Simulation summary

Crystal; System; Functional; Remark; Result
amorphous Si3N4 with 4.3 NH2 and 4.3 NH per nm²; "reaction N-H* + CCTBA → N-Co2(CO)6(C6H10·H)* (with further changes of bonds; CCTBA = dicobalt hexacarbonyl tert-butylacetylene), 1.16 nm² cell"; ωB97M-V//r²SCAN+rVV10; "r2SCAN+rVV10 missed its lab check on barriers; a higher saddle may lie on the way; a lower path may exist; its edge-sharing tetrahedra may be unusually reactive; its electronic state is in doubt; one patch of a glass that a learned potential made; the slab has a lower form"; ΔE‡ relative to the separated reactants 1.28 eV
bare W(110); "reaction HfI4 → HfI3* + I* at a full inhibitor layer of aniline (bound by aniline → C6H6N* + ½ H2; 2.7 per nm²), 1.48 nm² cell"; r²SCAN+rVV10; "not checked against measurements; a higher saddle may lie on the way"; "ΔE‡ relative to the separated reactants -0.91 eV; surface reaction barrier starting from the adsorbed state 0.14 eV; transition-state energy difference between the inhibited and uninhibited surfaces (inhibited − uninhibited, each at its best site) 4.28 eV"